Simulation summary

NbO4Rh (P-42_1m)
functional: DFT (r2SCAN)
E_hull (compound itself excluded from the hull): -25 meV atom⁻¹

BaO6U2 (P4/mmm)
functional: r2SCAN+U
maximum local magnetic moment: 0.91 μB
net magnetization: 0.00 T
min(E_non-FM) − EFM: -12 meV per magnetic atom